We ran transition-state theory on rev-vdW-DF2//r2SCAN+rVV10 (no better than guessing on published processes) on the initial uptake of HfCl4 after the inhibitor hexafluoroacetylacetone (enol) (100 Pa; a layer with a one-molecule gap in each cell wherever it stays) on bare W(110) versus amorphous Si<sub>3</sub>N<sub>4</sub> with 4.3 NH<sub>2</sub> and 4.3 NH per nm² (precursor at 10 Pa) (remark: this method missed its lab check on sticking probabilities; first steps on ideal surfaces, not a film's selectivity; one patch of a glass that a learned potential made; the slab has a lower form; this approach missed its lab check on selectivity; uptake on Si3N4 may be too high; uptake on W(110) may be too high) and found that its decadic logarithm of the uptake rate ratio r(W(110))/r(Si<sub>3</sub>N<sub>4</sub>) at 150 °C is 0.0 and its decadic logarithm of the uptake rate ratio r(W(110))/r(Si<sub>3</sub>N<sub>4</sub>) at 350 °C is 2.3.